First-principles data

Compound; Theory; Result
NV⁻ in diamond with back Si at (+1.2, +1.2, 0)% strain, 3% ¹³C and 6% ²⁹Si; our DFT code (PBE, 216 sites) and PyCCE; "¹³C isotropic hyperfine constant a at the C1 site 121 MHz; number of nuclear memories per center 1.08; spin dephasing time T_2* 0.471 µs; Hahn-echo coherence time T_2 0.340 ms"
VV⁰ in 3C-SiC with side Sn and back Sn, 2% ¹³C and 2.5% ²⁹Si; VASP (HSE06) and PyCCE; "¹³C isotropic hyperfine constant a at the C1 site 149 MHz; number of nuclear memories per center 0.402; spin dephasing time T_2* 2.20 µs"